| Crystal | System | Method | Remark | ⁷¹Ga quadrupolar coupling constant C_Q [MHz] |
|---|---|---|---|---|
| amorphous InGaZnO4 (cooled at 3 K/ps) | Ga atom (bonded to 4 O; 2.43 Å from the defect) at interstitial H (charge -1; as a hydroxyl; nearest metals Ga at 2.4 Å, In at 2.5 Å, Zn at 2.6 Å, In at 2.6 Å and Ga at 3.5 Å) | HSE06 on r2SCAN geometries | such values missed their lab check; a learned potential made the glass; metals trap two of the electrons, and in HSE06 such forms are almost never as stable as charge +1; includes a lasting rearrangement of the glass | -26.1 |